Calculated properties

r²SCAN+U run on Ag8 F48 Mn7 Te1 [P1] (remark: the magnetic order is undecided) finished: magnetic moment = 0.23 μB per atom
r²SCAN+rVV10 run on copper vanadium telluride (Cu3VTe4) [P3m1] finished: magnetic moment = 0.00 μB per atom
r²SCAN run on Zn3CoSe4 [Pmc21] finished: magnetic moment = 0.00 μB per atom
r²SCAN run on spinel MgRh2O4 finished: magnetic moment = 0.00 μB per atom
r²SCAN+rVV10 run on Be2 Cu1 Ga1 Hg1 Te5 [P2_1] finished: magnetic moment = 0.00 μB per atom
r²SCAN+U run on hafnium tungstate (HfW2O8) [P-3m1] finished: magnetic moment = 0.00 μB per atom
r²SCAN run on K3 Li1 Mo3 Se5 [P-1] finished: magnetic moment = 0.00 μB per atom
r²SCAN+U run on NaSr4CuNi4Ga2Te4O24 [P-1] (remark: the magnetic order is undecided) finished: magnetic moment = 0.00 μB per atom
r²SCAN run on NaLa12Sn2VO24 [R3] finished: magnetic moment = 0.00 μB per atom
r²SCAN+rVV10 run on Ge2 Se3 [R-3m] finished: magnetic moment = 0.00 μB per atom
r²SCAN run on Cu3 La2 O2 [P-3m1] finished: magnetic moment = 0.00 μB per atom
r²SCAN run on C14 Ge1 Sn1 Ta15 [P3m1] finished: magnetic moment = 0.00 μB per atom
r²SCAN run on Be24 C9 N4 [I4/m] finished: magnetic moment = 0.00 μB per atom
r²SCAN+rVV10 run on O3 Rb1 Sb1 [Pn-3] finished: magnetic moment = 0.00 μB per atom
r²SCAN+rVV10 run on C3 Lu2 Y2 [I-4] finished: magnetic moment = 0.00 μB per atom
r²SCAN+rVV10 run on Ag1 Hf6 Hg1 [Pm-3] finished: magnetic moment = 0.00 μB per atom
r²SCAN run on Mg2 S1 Se1 [P-6m2] finished: magnetic moment = 0.00 μB per atom
HSE run on Al4 Ga2 O9 [P3c1] finished: magnetic moment = 0.00 μB per atom
r²SCAN run on Au2 Mo1 Nb2 Re1 [P4mm] finished: magnetic moment = 0.00 μB per atom
r²SCAN run on Au1 Ta2 Ti1 [P4/nmm] finished: magnetic moment = 0.00 μB per atom
r²SCAN+rVV10 run on Li2 Mg1 Se1 Si1 Te3 [Cm] finished: magnetic moment = 0.00 μB per atom
r²SCAN run on Al4 Li1 Mg1 O16 V6 [R-3m] (remark: the magnetic order is undecided) finished: magnetic moment = 0.00 μB per atom
r²SCAN run on Cu5 La6 Sb8 [P222_1] finished: magnetic moment = 0.00 μB per atom
HSE run on B3 C3 Y1 [P6_322] finished: magnetic moment = 0.00 μB per atom
r²SCAN run on Fe3 Mn2 Sb4 [C2/m] finished: magnetic moment = 0.00 μB per atom
r²SCAN run on Ca1 Hf2 N2 [C2/m] finished: magnetic moment = 0.00 μB per atom
r²SCAN run on TaWCN [P-6] finished: magnetic moment = 0.00 μB per atom
r²SCAN run on Ti2Mo2GaC3 [P63/mmc] finished: magnetic moment = 0.00 μB per atom
r²SCAN run on Hg12Zn5RhO18 [Cm] finished: magnetic moment = 0.00 μB per atom
HSE run on Ge1 La2 Si3 [Imm2] finished: magnetic moment = 0.00 μB per atom
r²SCAN run on K2 Pd1 Se2 [Immm] finished: magnetic moment = 0.00 μB per atom
r²SCAN+rVV10 run on K2 Se2 Ta1 [P6_3/mmc] finished: magnetic moment = 0.00 μB per atom